Calculated properties

Na₂YScSe₂S₂ (P2/m); MACE-MPA-0 (machine-learned potential); modulus of rigidity (Hill average): 25.61 GPa; modulus of elasticity (Hill average): 63.55 GPa; highest Gamma-point phonon wavenumber of the calculated cell: 271.5 cm⁻¹; enthalpy of mixing ΔH_mix from the P2/m end members Na₂YScSe₄ and Na₂YScS₄: 6.478 meV/atom; ν_VRH: 0.241; longitudinal sound speed in the polycrystalline material: 4.598 km s⁻¹
ErLuV₂O₈ (I4̄); HSE06; atomic volume: 11.5 Å3/atom
Y2GaSi2 (C2/m); HSE06; atomic volume: 20.4 Å3/atom
TiRu₆Rh (Fm3̄m); PET-OMat-S (machine-learned potential); atomic volume: 14.0 Å3/atom
BaMgGa3 (I-4m2); PBEsol; bulk resistivity at room temperature: 31.5 μΩ·cm
Sr₂RuN₂ (I4/mmm); PBEsol; modulus of rigidity (Hill average): 35.54 GPa; modulus of elasticity (Hill average): 91.80 GPa; elastic stiffness constant C11: 97.83 GPa; elastic stiffness constant C12: 60.66 GPa; elastic stiffness constant C13: 43.74 GPa; elastic stiffness constant C33: 181.3 GPa
HgGa₄P₄Se (R3m); MS0; formation energy from the elements: -0.37 eV per atom
LuYInGa (P4mm); MACE-MPA-0 (machine-learned potential) (remark: doubtful: it relaxed to a cell whose proportions differ from the given one's by over 8%); modulus of rigidity (Hill average): 19.80 GPa; modulus of elasticity (Hill average): 53.57 GPa; elastic stiffness constant C11: 75.73 GPa; elastic stiffness constant C12: 50.41 GPa; elastic stiffness constant C13: 56.12 GPa; elastic stiffness constant C33: 69.41 GPa
In2AlN3 (I-4m2), +1.5% biaxial strain in the (001) plane; r2SCAN-L; calculated minimum vertical band gap: 0.619 eV
aluminum nitride (AlN); r2SCAN; bulk modulus: 212 GPa [expt.: bulk modulus = 210 GPa (wurtzite, 300 K, adiabatic, derived from single-crystal stiffnesses)]
Zn3HgS4 (P-43m); rev-vdW-DF2; atomic volume: 21.6 Å3/atom
Hf₂TiSe₃S₃ (P1); optB86b-vdW (remark: doubtful: it includes the strain energy of another functional's geometry); formation energy from the elements: -1.46 eV per atom
GaAl₃BAs₅ (R3m); GFN1-xTB (tight binding); elastic stiffness constant C44: 24.26 GPa; ν_VRH: 0.330; calculated Vickers hardness (empirical relation): 4.434 GPa; longitudinal sound speed in the polycrystalline material: 5.153 km s⁻¹; v_t (polycrystal): 2.595 km s⁻¹; Debye temperature (elastic): 317.0 K
Ta₃VPd₄ (I4mm); PET-OMat-S (machine-learned potential); bulk modulus: 189 GPa
MgCd₂Te₃ (P3m1); HSE06; calculated energy gap: 1.87 eV
Al₈NP₇ (P4̄m2), pressure: 1.5 GPa; GFN1-xTB (tight binding); atomic volume: 19.9 Å3/atom